First-principles data

| formula | space group | case | method | remark | result |
|---|---|---|---|---|---|
| (2×2)-O_hcp/Ru(0001) at θ_O = 0.25 | - | O atom (bonded to Mo, and to 2 Ru of the surface) of intact adsorbed MoO2Cl2, at a coverage of 0.99/nm² | r2SCAN on r2SCAN+rVV10 geometries | at best metastable, as a reacted form is lower | Bader atomic charge q(O) in the electronic ground state -0.97 e; Bader atomic charge q(O) in the core-hole final state, hole charge counted -0.70 e; adsorbate's uptake of Bader electrons in response to core ionisation (overstates the charge transfer) 0.77 |
| clean (010) face of orthorhombic NiSi (Pnma, shortest axis b) | - | surface Ni atom (bonded to 4 Si, and to Si of the adsorbate; level with the adsorbate-free surface's top heavy atom) beside reacted Si2H6 (split into H4Si2 (on Ni) and 2 × H (on Si)), at a coverage of 0.89/nm² | RPBE ΔSCF on r2SCAN+rVV10 geometries | its lab check passed, but had no case like this; the thin slab distorts; the surface is metastable, as it has a lower form; other products may be lower | Ni 2p3/2 core-level shift with respect to the substrate line -0.38 eV |
| amorphous Si3N4 with 4.3 NH2 and 4.3 NH per nm², carrying the product of Mo(CO)6 → Mo(CO)5* + CO | - | reaction Mo(CO)5* + H2 → Mo(CO)5(H2) (which leaves the surface), 1.16 nm² cell | rev-vdW-DF2//r2SCAN+rVV10 | not checked against measurements; its edge-sharing tetrahedra may be unusually reactive; one patch of a glass that a learned potential made; the slab has a lower form | Ea from the adsorbed state 1.01 eV; transition-state energy relative to the separated reactants 0.91 eV; reaction energy from the separated reactants to the adsorbed products 0.50 eV; ΔE, separated reactants → separated products 1.09 eV; energy of desorption of the volatile product 0.58 eV |
| zinc-blende BP | F-43m | point defect Na_i, each chemical potential set to the energy per atom of the pure element | HSE06 | a lower state may be missing; not checked against measurements | energy of defect formation with the Fermi level at the gap centre 5.37 eV; favored charge state for the Fermi level at the gap center 1 e; formation energy at the VBM for charge state +1 4.39 eV |
| aqueous cleavage of the Zn-O bond of Zn(OH)(H2O)2-OZn(OH)(H2O)2 (a cluster model of an oxide of In, Ga, Zn or Sn, such as IGZO or ITO) by H2O2 (keeping its O-O bond) | - | pathway with the entering group first bound to the metal, at 1 M etchant with 3 more explicit waters | ωB97M-V/C-PCM//B3LYP-D4 | this method missed its lab check; the change with temperature is unreliable; the metal has fewer neighbors than in many solids, so may react far more easily than its film; the metal may hold too few waters; ωB97M-V's barriers on metals are below measured ones; forms with a further bridge, which can be much lower, were left out | log10(k_Eyring/s⁻¹) per bond at 80 °C with 1 mol/L etchant 8.8 |
| ordered ZnSe0.25S0.75 | P-43m | point defect Sb_Se, atomically ordered alloy | r2SCAN with HSE06 band edges | a charge may not be stable; an unsure finite-size correction; may be too deep; the host's gap may be too narrow; this method missed its lab check | (5+/+) level relative to the valence band maximum 0.03 eV; (5+/+) level's depth below the conduction band minimum 3.00 eV |
| bare W(110) | - | - | r2SCAN+rVV10 | - | work function 5.0 eV |
| amorphous SiO2 surface with Si-CH3 species at an areal density of 4.1 nm⁻² | - | surface C atom (bonded to 3 H; 1.0 Å below the adsorbate-free surface's top heavy atom) beside reacted OH (bonded to the surface, from which CH3 came loose), at a coverage of 0.69/nm² | r2SCAN+rVV10 | one small patch, and a learned potential made the glass; other products may be lower | carbon–hydrogen bond length 1.08 Å |
| gaseous TaO2Cl | - | name: chlorodioxotantalum | ωB97X-D3(BJ) | - | Ta(center)–O(ligand) distance 1.723 Å; Ta-Cl internuclear distance 2.319 Å; Cl–Ta–O angle 113 degrees; O–Ta–O angle 108 degrees |
| the reaction H2* → 2 H* on Mo(321) precovered with 7.2 C per nm² | - | 1.11 nm² cell | optB88-vdW//rev-vdW-DF2 | the same calculation in rev-vdW-DF2 missed its lab check on clean surfaces' barriers; the surface itself rearranges | forward barrier Ea,fwd, referenced to the adsorbed reactant 0.10 eV; activation energy of the reverse reaction from the separately adsorbed products 0.80 eV; apparent activation energy relative to the gas-phase reactant -0.36 eV |
| Pca2₁ Hf0.5Zr0.5O2 with 6.25% Ta on cation sites and 3.12% N on anion sites | - | 0 GPa, one Hf15Zr15Ta2O62N2 quasirandom supercell, spatially uniform +P to −P switching, cross-plane oxygen motion through Pbcm | r2SCAN+rVV10 | not checked against measurements | energy barrier to polarisation reversal, ΔEb 148.8 meV per formula unit; energy of the polarization-reversed state with respect to the starting state, for a fixed dopant arrangement 6.6 meV per formula unit; spontaneous polarization Ps (half the switched charge along c) 67.2 μC/cm² |
| P42/nmc tetragonal Hf0.5Zr0.5O2, Gd on 6.25% of cation sites, compensating O vacancies on 1.56% of O sites | - | epitaxially strained to the (001) plane of the polar phase at -3% biaxial strain, in its own lowest-energy orientation, single Hf15Zr15Gd2O63 SQS | r2SCAN | the same calculation in r2SCAN+rVV10 missed its lab check | relative energy with respect to the ferroelectric Pca2_1 film -9.4 meV per formula unit |
| T-phase (P4mm) KNbO3 (001) layer between two grounded Al (001) contacts | - | 17 cation planes thick, ending in KO, fcc Al strained to fit the film, abrupt single-domain model | PBEsol on r2SCAN+rVV10 geometries | the same calculation in r2SCAN+rVV10 missed its lab check; an electrode reconstructed; sensitive to the k-mesh; carriers spilled into the film in r2SCAN+rVV10, so barriers and fields reflect a pinned band edge, not the interface; includes any change in the interface's bonding | change in electron Schottky barrier height on polarization reversal (P away from minus toward the electrode) 0.23 eV |
| aqueous reaction HF + H16O2Si10 (SMILES O[Si]1(O)[SiH]2[SiH2][SiH]3[SiH2][SiH]([SiH2]2)[SiH2][SiH]1[SiH2]3) → H17FO2Si10 (SMILES O[Si](O)(F)[SiH]1[SiH2][SiH]2[SiH2][SiH2][SiH2][SiH]([SiH2]2)[SiH2]1) | - | 1 molar in pure water, molecules treated as undissociated, explicit solvent omitted | PBE0-D3(BJ)/SMD//B3LYP-D4 | checked against only a few measurements; the continuum hydrates HF too weakly | free-energy change ΔG from reactants to products at 25 °C -87.9 kJ/mol |
| tetragonal PbTiO3 | - | point defect Hf_Pb, each chemical potential set to the energy per atom of the pure element | HSE06 | a hybrid suits this metal reservoir poorly; not checked against measurements | energy of defect formation with the Fermi level at the gap centre -5.65 eV; favored charge state for the Fermi level at the gap center 2 e; formation energy at the VBM for charge state +2 -8.79 eV; formation energy at the VBM for charge state +1 -6.14 eV |
| fcc Cu(111) with one surface Cu vacancy per cell | - | slab cell with in-plane area A = 89 Å^2 | LAK + Boltzmann transport | the same calculation in r2SCAN missed its lab check | surface diffuseness 1 − p (0 = fully specular) 0.322; thickness-normalised excess resistivity Δρ·d for one surface of a thick film 3.78 μΩ cm nm; diffuse surface scattering cross section per defect 10.5 Å²; surface-defect resistivity increase times thickness, referred to the clean surface, per 1 nm⁻² of defects 1.23 μΩ cm nm |